Simulation summary

| formula | space group | theory | result | observed |
|---|---|---|---|---|
| hexagonal magnesium selenide | No. 194 | HSE06 | calculated least direct gap 3.51 eV; calculated band gap with spin-orbit coupling 2.92 eV | MgSe (zinc blende, F-43m): band gap 4.05 eV (300 K) |
| monoclinic Sr4GeN4 | No. 15 | r²SCANh | calculated least direct gap 2.10 eV; calculated band gap with spin-orbit coupling 2.00 eV; density 4.89 g/cm³; energy above competing phases 24 meV/atom | - |
| rhombohedral Ba2BiAlO6 | No. 166 | HSE06 | calculated least direct gap 2.48 eV; calculated band gap with spin-orbit coupling 2.51 eV | - |
| orthorhombic Li2CdGeSeS3 | No. 31 | HSE06+D3 | calculated least direct gap 3.23 eV; density 3.71 g/cm³ | - |